DFT results

gaseous AlCl2(OH2), name: aquadichloroaluminium by ωB97M-V//ωB97X-D3(BJ) → Al 3s contribution to the orbital occupied by the extra electron in the fragmented anion 54 %, Cl 3p contribution to the orbital occupied by the extra electron in the fragmented anion 23 %, Al 3p contribution to the orbital occupied by the extra electron in the fragmented anion 18 %, contribution from outside the free atoms' occupied shells to the added electron's orbital in the fragmented anion 4 %, √⟨r²⟩ for the orbital holding the added electron in the fragmented anion 2.0 Å
gaseous AlCl2(NH3), name: amminedichloroaluminium by ωB97M-V//ωB97X-D3(BJ) → Al 3s contribution to the orbital occupied by the extra electron in the fragmented anion 54 %, Cl 3p contribution to the orbital occupied by the extra electron in the fragmented anion 23 %, Al 3p contribution to the orbital occupied by the extra electron in the fragmented anion 18 %, contribution from outside the free atoms' occupied shells to the added electron's orbital in the fragmented anion 5 %, √⟨r²⟩ for the orbital holding the added electron in the fragmented anion 2.0 Å